Computed values

When a neutral ruthenium-site vacancy (V_Ru) in Mo2RuAl5 in P4/mmm, No. 123 (32 atoms/cell) is calculated with HSE06 hybrid DFT, the density of states within about 0.4 eV of the Fermi level is 0.468 states/eV per atom.

We ran HSE06 hybrid DFT on a (100)-oriented surface of LaFeSi3 in I4mm, No. 107 (film thickness 4.1 Å) and found that its density of states within about 0.2 eV of the Fermi level is 0.174 states/eV per atom, its spin polarisation near the Fermi level is -9.79 % and its largest spin moment on one atom is 2.909 μB.

When a copper substitutional on rhodium (Cu_Rh) in NbRhCo2 in P4/mmm, No. 123 (substituted fraction x = 1/8) is calculated with r2SCAN meta-GGA, the lattice constant a is 3.721 Å, the lattice constant c is 3.640 Å, the mean distance from the doped site to its 12 nearest neighbours is 2.598 Å and the change in volume per atom is -0.531 %.

When a lead substitutional on aluminum (Pb_Al) in Heusler TaCo2Al (substituted fraction x = 1/8) is calculated with HSE06 hybrid DFT, the density of states within about 0.4 eV of the Fermi level is 0.138 states/eV per atom, the spin polarisation near the Fermi level is 75.97 %, the net spin moment of the cell is 17 μB and the largest spin moment on one atom is 1.401 μB.

When a (110)-oriented surface of In8Sn3 in C2/m, No. 12 (film thickness 4.3 Å) is calculated with DFT (PBEsol), the surface energy is 0.53 J/m².

When a germanium substitutional on silicon (Ge_Si) (10-fold site) in Co2AuSi4 in R-3m, No. 166 (substituted fraction x = 1/16) is calculated with r2SCAN meta-GGA, the density of states within about 0.4 eV of the Fermi level is 0.380 states/eV per atom.

We ran PET-OMat-S (machine-learned potential) on NbWSi2C4 in P3m1, No. 156 and found that its shear modulus (Hill average) is 83.19 GPa, its Young's modulus (Hill average) is 219.4 GPa, its elastic constant C11 is 325.1 GPa, its elastic constant C12 is 117.5 GPa, its elastic constant C13 is 133.4 GPa and its elastic constant C33 is 414.6 GPa.

We ran r2SCAN meta-GGA on a (110)-oriented surface of SnSSe in F-43m, No. 216 (film thickness 9.4 Å) and found that its surface energy is 0.46 J/m².

We ran DFT (PBEsol) on a (100)-oriented film of HfWSi (thickness: approx. 10 Å) and found that its density of states within about 0.2 eV of the Fermi level is 0.615 states/eV per atom.

We ran optPBE-vdW on a (11-20)-oriented surface of InAl3P3Sb in R3m, No. 160 (film thickness 6.1 Å) and found that its theoretical smallest direct gap is 0.301 eV.

When a (100)-oriented surface of Ca6ZnGa in I4/mmm, No. 139 (film thickness 13.1 Å) is calculated with SG4 (remark: doubtful: it includes the strain energy of another functional's geometry), the surface energy is 0.63 J/m².

We ran TM on a (0001)-oriented surface of Mg4Pt2Ag in R-3m, No. 166 (film thickness 14.2 Å) and found that its density of states within about 0.2 eV of the Fermi level is 0.368 states/eV per atom.